Computed values

WC gives CoSi2 (space group No. 191) (at 4 gigapascals) a density of states within about 0.2 eV of the Fermi energy of 0.922 states/eV per atom and an average vF of 3.761 10⁵ m/s. DFT (PBE) gives PtNi3Si4 (space group No. 6) (in the PtNi3Ge4 lattice) a density of states within about 0.2 eV of the Fermi energy of 0.345 states/eV per atom.